First-principles data

1. Pt₂BiTe₃ (P3̄m1), Sb at the Bi position, 1 in every 6 substituted: hybrid DFT (HSE06) substitution energy -0.10 eV
2. Cd₃S₂Te (Imm2): r2SCAN+D3(BJ)-ATM+SOC (remark: doubtful: it includes the strain energy of another functional's geometry) formation energy -0.72 eV/atom
3. Pd3InSn2 (C2/m): DFT (r2SCAN) lattice constant a 7.080 Å, lattice constant b 12.26 Å, lattice constant c 5.572 Å
4. Sc4InGaON5 (Cm), far pair: hybrid DFT (HSE06) (remark: doubtful: it includes the strain energy of another functional's geometry) interaction energy of the pair (negative for attraction) 0.168 eV
5. Mg₅PbNb₂Ir₈ (Fmm2), near configuration: hybrid DFT (HSE06) (remark: doubtful: the average over energy may be far from the value at the Fermi level itself, and can even change the other way) density of states within about 0.4 eV of the Fermi level 0.231 states/eV per atom
6. Ti₅Ge₃ (P6₃/mcm), Sc at the Ge position, 1 in every 12 substituted: r2SCAN+rVV10 density of states within about 0.4 eV of the Fermi level 0.761 states/eV per atom
7. Be₂ZnSe₃ (Cc): DFT (LDA) calculated band gap 2.70 eV
8. Ga₆N₂P₃As (P3m1), Si at the As position, 1 in every 4 substituted: BEEF-vdW (remark: doubtful: the moment doesn't fit the electron count, so bands are partly filled on this k-mesh) net spin moment of the cell 0.556 μB, largest spin moment on one atom 0.077 μB
9. ScNi₂Zn₁₀ (P1̄), neutral Sc-on-Ni antisite defect (site 2 of 2), 26-atom supercell: optB88-vdW density of states within about 0.4 eV of the Fermi level 0.406 states/eV per atom
10. Sn₃Ge₁₃ (Cm): PBEsol0 calculated widest gap near the Fermi level 0.550 eV, calculated gap between filled and empty levels 0.550 eV
11. BeZn3Te4 (P-43m), Se substituting for Te, 1 in 16: DFT (PBEsol) substitution energy -0.49 eV
12. SrPt₂O₆ (P3̄1m), neutral vacant Pt site, 27-atom supercell: optB88-vdW density of states within about 0.4 eV of the Fermi level 0.866 states/eV per atom